DFT results

| formula | case | theory | remark | result |
|---|---|---|---|---|
| Al2SiO5 on GaN(0001) | N dangling bond (backed by three Ga) (charge 0; spin moment 1 μB; 1.2 Å into the GaN from the interface at the N face (000-1) of GaN; nearest its centre are N at 0.0 Å, Ga at 1.9 Å and Ga at 1.9 Å) in a stack | PBEsol on HSE06 geometries | atoms' shifts narrowly missed their lab check; one small model of the interface | initial-state N 1s binding-energy shift caused by the defect (one atom 0.0 Å from the defect's centre) 0.29 eV; initial-state Ga 2p binding-energy shift caused by the defect (mean over 3 atoms 1.9 Å from the defect's centre) -0.06 eV; initial-state N 1s binding-energy shift caused by the defect (one atom 2.9 Å from the defect's centre) 0.05 eV; initial-state Ga 2p binding-energy shift caused by the defect (one atom 3.0 Å from the defect's centre) 0.00 eV; initial-state N 1s binding-energy shift caused by the defect (mean over 2 atoms 3.0 Å from the defect's centre) 0.04 eV; initial-state N 1s binding-energy shift caused by the defect (one atom 3.1 Å from the defect's centre) -0.02 eV |
| Al₀.₂₅Ga₀.₇₅N with Si₃N₄ films on its polar faces | N vacancy (charge +2; spin moment 1 μB; 5.8 Å into the Al0.25Ga0.75N from the interface at the N face (000-1) of Al0.25Ga0.75N; nearest its centre are Ga at 2.1 Å, Al at 2.1 Å and Ga at 2.2 Å) in a stack | PBEsol on HSE06 geometries | atoms' shifts narrowly missed their lab check; one small model of the interface | initial-state N 1s binding-energy shift caused by the defect (one atom 3.1 Å from the defect's centre, the highest in value of 3 sorts there) 0.89 eV; initial-state N 1s binding-energy shift caused by the defect (one atom 3.2 Å from the defect's centre, the 3rd highest in value of 3 sorts there) 0.69 eV; initial-state N 1s binding-energy shift caused by the defect (mean over 3 atoms 3.2 Å from the defect's centre, the 2nd highest in value of 3 sorts there) 0.84 eV; initial-state N 1s binding-energy shift caused by the defect (one atom 3.2 Å from the defect's centre, the highest in value of 3 sorts there) 0.89 eV; initial-state N 1s binding-energy shift caused by the defect (one atom 3.3 Å from the defect's centre) 0.86 eV; initial-state Ga 2p binding-energy shift caused by the defect (one atom 3.3 Å from the defect's centre) 0.72 eV |
| GaN with Si₃N₄ films on its polar faces | N dangling bond (backed by two Si and one Ga) (charge +1; 1.3 Å into the amorphous Si3N4 from the interface at the Ga face (0001) of GaN; nearest its centre are N at 0.0 Å, Si at 1.7 Å and Si at 1.8 Å) in a stack | PBEsol on HSE06 geometries | atoms' shifts narrowly missed their lab check; one small model of the interface; includes a wider rearrangement of the stack | initial-state N 1s binding-energy shift caused by the defect (one atom 0.0 Å from the defect's centre) -0.67 eV; initial-state Si 2p binding-energy shift caused by the defect (one atom 1.7 Å from the defect's centre) 0.72 eV; initial-state Si 2p binding-energy shift caused by the defect (one atom 1.8 Å from the defect's centre) 0.05 eV; initial-state Ga 2p binding-energy shift caused by the defect (one atom 2.0 Å from the defect's centre) -0.13 eV; initial-state N 1s binding-energy shift caused by the defect (one atom 2.5 Å from the defect's centre) 2.04 eV; initial-state N 1s binding-energy shift caused by the defect (one atom 2.7 Å from the defect's centre) 2.65 eV |
| Al₀.₂₅Ga₀.₇₅N grown pseudomorphically on GaN(0001) | N vacancy (charge 0; spin moment 1 μB; 4.1 Å into the Al0.25Ga0.75N from the interface at the N face (000-1) of GaN; nearest its centre are Ga at 1.9 Å, Ga at 1.9 Å and Ga at 1.9 Å) in a stack | PBEsol on HSE06 geometries | atoms' shifts narrowly missed their lab check; one small model of the interface; the alloy is an ordered stand-in | initial-state N 1s binding-energy shift caused by the defect (mean over 2 atoms 3.1 Å from the defect's centre, the highest in value of 3 sorts there) 0.15 eV; initial-state Ga 2p binding-energy shift caused by the defect (one atom 3.2 Å from the defect's centre) 0.02 eV; initial-state N 1s binding-energy shift caused by the defect (mean over 2 atoms 3.2 Å from the defect's centre) -0.01 eV; initial-state N 1s binding-energy shift caused by the defect (one atom 3.3 Å from the defect's centre, the lower in value of 2 sorts there) -0.14 eV; initial-state N 1s binding-energy shift caused by the defect (mean over 2 atoms 3.3 Å from the defect's centre, the higher in value of 2 sorts there) 0.01 eV |